Computed values

| Crystal | System | Theory | Remark | Result |
|---|---|---|---|---|
| alpha-cristobalite SiO$_2$ (101) surface, single silanol coverage 4.9 /nm² | reaction O-SiMe3* + SiH(NMe2)3 → O-SiH(NMe2)2* + SiMe3(NMe2) (inhibitor's displacement; following O-H* + SiMe3(NMe2) → O-SiMe3* + HNMe2; the grafted Si is bonded to one O of the surface), 1.63 nm² cell | ωB97M-V//r2SCAN+rVV10 | not checked against measurements | adsorption energy before reaction (negative if bound) -1.07 eV; reaction energy (from the separated reactants to the separated products) -0.02 eV; reaction energy (from the separated reactants to the separated products, at the best site found) -0.15 eV; reaction energy (from the separated reactants to the adsorbed products, before desorption) -0.57 eV; desorption energy of the gaseous product 0.56 eV |
| (2×1)-reconstructed Si(100) carrying one H on every dimer atom | etch step (*Ge)2(*GeH)SiF + HF(g) → (*Ge)2SiF2 + *GeH2 (HF breaking the Si-Ge dimer bond; Ge in place of three of the site's Si neighbours), 1.18 nm² cell | HSE06-D3(BJ)//r2SCAN+rVV10 | not checked against measurements | adsorption energy before reaction (negative if bound) -0.26 eV; reaction energy (from the separated reactants to the product) -1.25 eV |